{"formula": "Ta_S point defect in suspended monolayer 2H-MoS₂", "xc": "r2SCAN+rVV10", "stable defect charge q (E_F = midgap) [e]": 1}
{"formula": "extra Ni atom on the S side of free-standing Janus monolayer MoSSe in the 2H phase", "xc": "dielectric-dependent range-separated hybrid r2SCAN", "stable defect charge q (E_F = midgap) [e]": 0.00, "highest stable charge state [e]": 1, "most negative thermodynamically stable charge [e]": 0.00}
{"formula": "Cr on W's site in free-standing monolayer 2H-WTe2", "xc": "HSE06", "stable defect charge q (E_F = midgap) [e]": 0.00, "highest stable charge state [e]": 0.00, "most negative thermodynamically stable charge [e]": -1}
{"formula": "complex of C_Se and an adjacent in-plane V_Se in a free-standing 2H-phase MoSe₂ monolayer", "xc": "dielectric-dependent range-separated hybrid r2SCAN", "remark": "a charge is only barely stable", "stable defect charge q (E_F = midgap) [e]": 0.00, "highest stable charge state [e]": 1, "most negative thermodynamically stable charge [e]": -2}
{"formula": "Nb on W's site beside Cl on S's site in free-standing monolayer 2H-WS2", "xc": "r2SCAN+rVV10", "stable defect charge q (E_F = midgap) [e]": 0.00}
{"formula": "Fe_N in free-standing monolayer h-BN", "xc": "dielectric-dependent range-separated hybrid r2SCAN", "stable defect charge q (E_F = midgap) [e]": 0.00, "highest stable charge state [e]": 1, "most negative thermodynamically stable charge [e]": -1}
{"formula": "Re on Sn's site in free-standing monolayer 1T-SnS2", "xc": "HSE06", "stable defect charge q (E_F = midgap) [e]": 0.00, "highest stable charge state [e]": 1, "most negative thermodynamically stable charge [e]": -1}